First-principles data

With DFT-PBE, we obtain for tetragonal K3Si2F11 [I4/mmm] a net magnetization of 0.00 μ_B/atom.
With DFT-r2SCAN, we obtain for tetragonal AlTh2H4 [I4/mcm] a crystallographic density Dx of 8.66 g/cm³, a ΔE vs. competing phases of 39 meV per atom, an atomisation energy per atom of 4.05 eV per atom and a total DOS at the Fermi energy of 0.21 per eV per atom.